DFT results

At the r2SCAN on r2SCAN+rVV10 geometries level, a Cl atom (bonded to Si of the surface) of reacted SiCl2 (split into ClSi (on Ni and Si) and Cl (on Si)) on bare (010) surface of NiSi (space group Pnma, b < a and b < c) (adsorbed at an areal density of 0.89/nm²) (remark: the thin slab distorts; the surface is metastable, as it has a lower form; other products may be lower) shows a Q_Bader of Cl (ground state) of -0.76 e, a q_Bader(Cl) with the core hole (hole charge included) of -0.08 e and a ΔN_Bader of the adsorbate (core-hole state minus ground state, overestimates charge transfer) of 0.44.
At the r2SCAN on r2SCAN+rVV10 geometries level, a Cl atom (bonded to Hf) of intact adsorbed HfCl4 on bare Ru(0001) surface (adsorbed at an areal density of 0.99/nm²) shows a Q_Bader of Cl (ground state) of -0.62 e, a q_Bader(Cl) with the core hole (hole charge included) of 0.04 e and a ΔN_Bader of the adsorbate (core-hole state minus ground state, overestimates charge transfer) of 0.65.
At the r2SCAN on r2SCAN+rVV10 geometries level, a Cl atom (bonded to Si, and to Cu of the surface) of intact adsorbed SiMe3Cl on bare Cu(111) surface (adsorbed at an areal density of 1.14/nm²) (remark: the hole is probably overscreened in this small cell) shows a q_Bader(Cl) with the core hole (hole charge included) of -0.09 e and a ΔN_Bader of the adsorbate (core-hole state minus ground state, overestimates charge transfer) of 0.29.
At the r2SCAN on r2SCAN+rVV10 geometries level, a Cl atom (bonded to Al, and to Al of the surface) of intact adsorbed AlMe2Cl on amorphous Al2O3 with 7.2 F per nm² (coverage 0.90 per nm²) (remark: one small patch, and a learned potential made the glass; the surface is metastable, as it has a lower form; a bond of the surface opens) shows a Q_Bader of Cl (ground state) of -0.83 e, a q_Bader(Cl) with the core hole (hole charge included) of -0.03 e and a ΔN_Bader of the adsorbate (core-hole state minus ground state, overestimates charge transfer) of 0.11.
At the r2SCAN on r2SCAN+rVV10 geometries level, a Cl atom (in AlCl2; bonded to Al; Cl-Al 2.07 Å) of reacted AlCl3 (split into AlCl2F (with F from the slab, on F) and Cl (on Si)) on 2×1-reconstructed Si(100) slab with both atoms of every dimer singly F-terminated (adsorbed at an areal density of 0.85/nm²) (remark: other products may be lower) shows a Q_Bader of Cl (ground state) of -0.78 e, a q_Bader(Cl) with the core hole (hole charge included) of 0.06 e and a ΔN_Bader of the adsorbate (core-hole state minus ground state, overestimates charge transfer) of 0.15.
According to r2SCAN on r2SCAN+rVV10 geometries, a Cl atom (bonded to Hf; accepting an H bond from N; one of 4 alike) of intact adsorbed HfCl4 on AlN(0001) with its top Al layer fully capped by NH2 and NH3 in a 3:1 ratio (adsorbed at an areal density of 1.00/nm²) (remark: the slab has an unscreened polarization field) has a Q_Bader of Cl (ground state) of -0.67 e, a q_Bader(Cl) with the core hole (hole charge included) of 0.04 e, a ΔN_Bader of the adsorbate (core-hole state minus ground state, overestimates charge transfer) of 0.18 and a range (max − min) of Cl 2p3/2 shifts over like atoms in the initial-state approximation of 0.33 eV.
At the r2SCAN level, Cl bound to the Al vacancy in platinum dialuminide (space group #225) (Cl coordination: 4 Pt + 6 Al) shows a QTAIM atomic charge q(Cl) of -0.53 e and a volume of the Cl atom's Bader basin of 19.3 Å³.
At the r2SCAN on r2SCAN+rVV10 geometries level, a Cl atom (in ClSi; bonded to Si) of the adsorbed product of the step O-H* + (O)2SiCl2* → (O)3SiCl* + HCl (earlier: SiCl4 binds at O-H and loses Cl as HCl, then the grafted group loses Cl as HCl to another O-H) on am-SiO2 with a surface OH concentration of 4.1 per nm² (adsorbed at an areal density of 0.69/nm²) (remark: one small patch, and a learned potential made the glass; the surface is metastable, as it has a lower form; the product may have lower forms) shows a Q_Bader of Cl (ground state) of -0.76 e, a q_Bader(Cl) with the core hole (hole charge included) of 0.05 e and a ΔN_Bader of the adsorbate (core-hole state minus ground state, overestimates charge transfer) of 0.19.
According to r2SCAN on r2SCAN+rVV10 geometries, a Cl atom (in ClMoO2; bonded to Mo, and to Ti of the surface) of reacted MoO2Cl2 (split into ClMoO2 (on Si and Ti) and Cl (on Ti)) on TiSi2(001) (Strukturbericht C54, clean surface) (adsorbed at an areal density of 0.64/nm²) (remark: the thin slab distorts; the surface is metastable, as it has a lower form; other products may be lower) has a Q_Bader of Cl (ground state) of -0.65 e, a q_Bader(Cl) with the core hole (hole charge included) of -0.07 e and a ΔN_Bader of the adsorbate (core-hole state minus ground state, overestimates charge transfer) of 0.63.
At the r2SCAN on r2SCAN+rVV10 geometries level, a Cl atom (bonded to Ta; Cl-Ta 2.34 Å) of intact adsorbed TaCl5 on Ir(111) surface with a 1/4 ML (2×2) oxygen overlayer in fcc hollow sites (adsorbed at an areal density of 0.98/nm²) (remark: at best metastable, as a reacted form is lower; a bond of the surface opens) shows a Q_Bader of Cl (ground state) of -0.55 e, a q_Bader(Cl) with the core hole (hole charge included) of 0.05 e and a ΔN_Bader of the adsorbate (core-hole state minus ground state, overestimates charge transfer) of 0.69.
According to r2SCAN on r2SCAN+rVV10 geometries, a Cl atom (in CH3AlCl; bonded to Al, and to Mo of the surface) of reacted AlMe2Cl (split into CH3AlCl (on Mo and O) and CH3 (on Mo)) on Mo(110) surface with a 1/2 ML (2×1) oxygen overlayer in threefold sites (adsorbed at an areal density of 0.89/nm²) (remark: other products may be lower) has a Q_Bader of Cl (ground state) of -0.77 e, a q_Bader(Cl) with the core hole (hole charge included) of -0.09 e and a ΔN_Bader of the adsorbate (core-hole state minus ground state, overestimates charge transfer) of 0.35.
At the r2SCAN on r2SCAN+rVV10 geometries level, a Cl atom (bonded to 2 Hf of the surface) of reacted Si2Cl6 (split into Cl4Si2 (on Hf and O) and 2 × Cl (on Hf)) on bare monoclinic-phase HfO2 (-111) substrate (adsorbed at an areal density of 0.76/nm²) (remark: other products may be lower) shows a Q_Bader of Cl (ground state) of -0.70 e, a q_Bader(Cl) with the core hole (hole charge included) of 0.02 e and a ΔN_Bader of the adsorbate (core-hole state minus ground state, overestimates charge transfer) of 0.22.
At the r2SCAN on r2SCAN+rVV10 geometries level, a Cl atom (in ClH2Si; bonded to Si, and to Al of the surface) of reacted SiH2Cl2 (split into ClH2Si (on Al) and Cl (on Al)) on bare Al(111) surface (adsorbed at an areal density of 0.91/nm²) (remark: other products may be lower) shows a Q_Bader of Cl (ground state) of -0.82 e, a q_Bader(Cl) with the core hole (hole charge included) of -0.14 e and a ΔN_Bader of the adsorbate (core-hole state minus ground state, overestimates charge transfer) of 0.44.
At the r2SCAN on r2SCAN+rVV10 geometries level, a Cl atom (in Cl2In; bonded to In) of reacted InCl3 (split into Cl2In (on Co and Si) and Cl (on Co and Si)) on Si-terminated bare CoSi2(111) surface (outermost trilayer Si-Co-Si) (adsorbed at an areal density of 0.91/nm²) (remark: other products may be lower) shows a Q_Bader of Cl (ground state) of -0.54 e.
At the r2SCAN on r2SCAN+rVV10 geometries level, a Cl atom (bonded to Al and Ni of the surface) of reacted WCl6 (split into Cl4W (on Al and Ni) and 2 × Cl (on Al and Ni)) on clean NiAl(110) slab (adsorbed at an areal density of 1.08/nm²) (remark: other products may be lower) shows a Q_Bader of Cl (ground state) of -0.70 e, a q_Bader(Cl) with the core hole (hole charge included) of -0.10 e and a ΔN_Bader of the adsorbate (core-hole state minus ground state, overestimates charge transfer) of 0.54.
According to r2SCAN on r2SCAN+rVV10 geometries, a Cl atom (in Cl3Hf; bonded to Hf; one of 3 alike) of the adsorbed product of the step N-H* + HfCl4 → N-HfCl3* + HCl on amorphous Si3N4 slab terminated by NH2 (4.3 nm⁻²) and NH (4.3 nm⁻²) (adsorbed at an areal density of 0.86/nm²) (remark: one small patch, and a learned potential made the glass; the surface is metastable, as it has a lower form; the product may have lower forms) has a Q_Bader of Cl (ground state) of -0.69 e, a q_Bader(Cl) with the core hole (hole charge included) of 0.05 e, a ΔN_Bader of the adsorbate (core-hole state minus ground state, overestimates charge transfer) of 0.18 and a range (max − min) of Cl 2p3/2 shifts over like atoms in the initial-state approximation of 0.56 eV.
According to r2SCAN on r2SCAN+rVV10 geometries, a Cl atom (in Cl4Ta; bonded to Ta, and to Ru of the surface) of reacted TaCl5 (split into Cl4Ta (on Al and Ru) and Cl (on Al and Ru)) on clean RuAl(110) slab (adsorbed at an areal density of 1.00/nm²) (remark: other products may be lower) has a Q_Bader of Cl (ground state) of -0.52 e, a q_Bader(Cl) with the core hole (hole charge included) of -0.02 e and a ΔN_Bader of the adsorbate (core-hole state minus ground state, overestimates charge transfer) of 0.69.